r²SCAN on HSE06 geometries gives the Li_Mg–N_O center in MgO (charge 0, spin 1, about C2v symmetry, nucleus: Mg with 5 O at 2.00 to 2.09 Å and 1 N at 2.25 Å, 2.25 Å from the atom with the most spin) a ²⁵Mg NQCC of 3.47 MHz and a net spin within the atom's Voronoi cell of 0.023 electrons.